LDA (VWN) gives CdAlInO4 in #74 (remark: doubtful: it includes the strain energy of another functional's geometry) a mixing energy relative to CdIn2O4 and CdAl2O4 in the Fd-3m structure of 32.04 meV/atom.

revTPSS predicts that ordered CdAl0.5In1.5O4 in #166 (remark: doubtful: it includes the strain energy of another functional's geometry) has a mixing energy relative to CdIn2O4 and CdAl2O4 in the Fd-3m structure of 28.25 meV/atom.